Calculations on a Ga atom (with a share of the trapped electrons; neighbours O at 1.90, 1.90, 2.08 and 2.12 Å; nearest metal Zn at 2.85 Å; 1.8 Å from the defect) at an O vacancy (charge 0; the missing O was bonded to 1 Ga and 3 Zn; nearest metals Zn at 1.6 Å, Zn at 1.7 Å, Ga at 1.8 Å, Zn at 2.3 Å and Zn at 3.5 Å) in amorphous Ga-Zn mixed oxide with a molar Ga-to-Zn ratio of 1:2 with r²SCAN (remark: a learned potential made the glass) yield an additional s electron count in the atom's sphere compared with its defect-free value of 0.05.